Simulation summary

With r²SCAN+rVV10, we obtain for an N atom (in NH2; bonded to 2 H, and to Ti of the surface) of the adsorbed product of the step NH3 → NH2* + H* (NH3 dissociates at a bond to H) on pristine TiN(100) (coverage 0.86 × 10¹⁴ cm⁻²) (remark: the program warned about the relaxation's electronic state; the product may have lower forms) a shortest N–H bond of 1.01 Å, a longest N–H bond length of 1.02 Å, a bond length between adsorbate N and surface Ti of 1.91 Å and a vertical distance above the highest heavy atom of the adsorbate-free surface of 2.1 Å.